First-principles data

compound & symmetry & functional & imaginary part of the interband dielectric function at 0.5 eV & imaginary part of the interband dielectric function at 0.75 eV & imaginary part of the interband dielectric function at 1 eV & imaginary part of the interband dielectric function at 1.25 eV & imaginary part of the interband dielectric function at 1.5 eV & imaginary part of the interband dielectric function at 2 eV \\
\hline
YMg5 & P-62m & r2SCAN & 95 & 71 & 46 & 37 & 30 & 22 \\